interstitial O near the interface of SiO2 on 4H-SiC(11-20), 0.6 Å into the amorphous SiO2 from interface 1, bonded to 2 Si at charge +2, bonded to 2 Si at charge -2 / r2SCAN meta-GGA (remark: one site in one model; the defect moves or rebonds away from this site; the same calculation in HSE06 missed its lab check) / effective electron correlation energy, U_eff, of the defect in charge state +1 -0.33 eV